Computed values

## ZrCoCu4 in F-43m
MS1 results
magnetic moment: 0.23 μB per atom